[r2SCAN] gallium nitride (GaN) (P63mc), Si substituting for Ga at an a-type threading edge dislocation (TED), Burgers vector 1/3⟨11-20⟩, line along [0001], glide plane (1-100), core structure: 8 ring, one defect per 10.4 Å of line (remark: this method missed its lab check in Si; the clean core has a lower form, which was corrected for): binding energy to the dislocation (positive = attractive) at a Fermi level 0.5 eV above the VBM = 1.05 eV, binding energy to the dislocation (positive = attractive) at a Fermi level 2.03 eV above the VBM = 1.74 eV